DFT results

At the SCAN+rVV10 level, Zr20AlSn11 (Amm2) shows a density of states within about 0.4 eV of the Fermi level of 0.581 states/eV per atom.
At the r2SCAN level, Ge substituting for Ga in Ti4AuGaC2 (P-6m2) (1 in 4) shows a lattice constant a of 3.066 Å, a lattice constant c of 13.44 Å, a mean distance from the doped site to its 12 nearest neighbours of 2.928 Å and a change in volume per atom of -0.319 %.
At the r2SCAN level, the WFePt2 (110) surface (P4/mmm) (t_film = 5.8 Å) shows a surface energy of 2.72 J/m².
At the r2SCAN level, Ti_{V} in Mg3V2O8 (R-3m) (sublattice concentration 1/4) shows a net spin moment of the cell of 1 μB and a largest spin moment on one atom of 0.206 μB.
According to HSE06, YMnNiGe2 (I-4m2) has a calculated band gap of 0.00 eV.
At the r2SCAN level, Cu_{Co} in CoAlSi (F-43m) (sublattice concentration 1/8) shows a substitution energy of 0.22 eV.
At the HSE06 level, the ordered Mg0.5Zn0.5Te (110) surface (I-42d) (t_film = 15.5 Å) shows a mean distance to the nearest neighbour of 2.670 Å, a distance between the film's outermost nuclei of 13.89 Å and a shortest distance between two atoms of 2.585 Å.
At the PBEsol level, a (100) film of EuZnSbF (about 8 Å thick) shows a net magnetic moment of 1.75 μB per atom.
At the PBEsol level, the (001) surface of GaAlP2 (P21/m) (19.3 Å film) shows a surface energy of 0.49 J/m².
At the N12 level, an atomically thin sheet of Cu2Sb2S5 shows a density of states within about 0.4 eV of the Fermi level of 0.587 states/eV per atom.
At the r2SCAN level, the V2RhC (11-20) surface (R3m) (t_film = 4.3 Å) shows a mean distance to the nearest neighbour of 2.070 Å, a distance between the film's outermost nuclei of 2.917 Å and a shortest distance between two atoms of 1.939 Å.
At the r2SCAN+rVV10 level, the Co2Ge3 (010) surface (C2/c) (t_film = 9.9 Å) shows a surface energy of 1.37 J/m².
According to HSE06, the Fe2Zr3Si4 (010) surface (C2/m) (t_film = 5.8 Å) (remark: doubtful: it includes the strain energy of another functional's geometry) has a surface energy of 1.44 J/m².
According to PBEsol, Ni substituting for Cu in chalcopyrite CuInSe2 (I-42d) (1 in 8) (remark: doubtful: the moment doesn't fit the electron count, so bands are partly filled on this k-mesh) has a net spin moment of the cell of 0.866 μB and a largest spin moment on one atom of 0.554 μB.
According to r2SCAN+D3(BJ), a sheet of Hf2TaSe6 (R-3) (2 layers) has a mean distance to the nearest neighbour of 2.618 Å, a height between the outermost atoms of 9.414 Å and a mean spacing of the layers of 6.233 Å.
According to r2SCAN, the Ta2MoN3 (11-20) surface (P-6m2) (t_film = 8.7 Å) has a calculated band gap of 0.00 eV.
According to r2SCAN, Ni2Al3 (I4/mmm) has a density of states within about 0.4 eV of the Fermi level of 0.257 states/eV per atom.
According to r2SCAN+rVV10, Nb_{Mo} in W2MoSe2Te4 (P-6m2) (sublattice concentration 1/4) has a lattice constant a of 3.473 Å, a lattice constant c of 21.36 Å, a mean distance from the doped site to its 6 nearest neighbours of 2.600 Å and a change in volume per atom of 0.443 %.
According to optPBE-vdW, Cs_{i}[0] in Cs3GeF7 (P4/mbm) (cell size N_atoms = 44) has a net spin moment of the cell of 0.999 μB and a largest spin moment on one atom of 0.376 μB.
At the HSE06 level, Cu2InSe2S (Cc) shows a density of states within about 0.4 eV of the Fermi level of 0.389 states/eV per atom.
According to r2SCAN+SOC, Pd7Cu5 (C2/m) has a density of states within about 0.4 eV of the Fermi level of 0.977 states/eV per atom.
According to PBEsol, the WMnFeAl (110) surface (F-43m) (t_film = 4.1 Å) has a mean distance to the nearest neighbour of 2.400 Å, a distance between the film's outermost nuclei of 2.534 Å and a shortest distance between two atoms of 2.345 Å.
According to PBEsol, Rh3Cu3Ni2 (Amm2) has a mean distance from Cu to its 12 nearest neighbours of 2.577 Å.
At the r2SCAN level, v_{Fe}[0] (site 4 of 5) in Fe8Pt3Ni (Pmmm) (48 atoms per supercell, pure elements as reference) shows a formation energy of 1.67 eV.
According to r2SCAN, the Au6CuIn2 (001) surface (P4_2/mnm) (t_film = 6.0 Å) has a surface energy of 0.99 J/m².
At the HSE06 level, Sn_{Ca} in CaWO4 (I4_1/a) (sublattice concentration 1/8) shows a calculated widest gap near the Fermi level of 4.171 eV and a calculated gap between filled and empty levels of 4.171 eV.
According to HSEsol, Se_{Te} (site 3 of 6) in MgHg2Te3 (P3m1) (sublattice concentration 1/18) has a calculated widest gap near the Fermi level of 0.320 eV and a calculated gap between filled and empty levels of 0.320 eV.
According to SevenNet-0 (machine-learned potential), Bi_{Sn} in Pb5SnS5Se (P3m1) (sublattice concentration 1/4) has a substitution energy of 0.18 eV.
According to PET-OMat-S (machine-learned potential), Ta3NbC2N2 (P-6m2) (remark: without LO-TO splitting) has a highest zone-center phonon frequency of 657 cm⁻¹.
At the PET-MAD-S 1.6+D3(BJ) (machine-learned potential) level, MgTa2Se3S (Pmn2_1) shows a volume of 19.7 Å³ per atom.
According to r2SCAN, the Zr2CoNi (010) surface (P2_1/m) (t_film = 8.0 Å) has a surface energy of 2.07 J/m².
According to BEEF-vdW, Ge_{Sn} in Au7AgSn2Sb2 (C2/m) (sublattice concentration 1/8) (remark: doubtful: it includes the strain energy of another functional's geometry) has a substitution energy of 0.32 eV.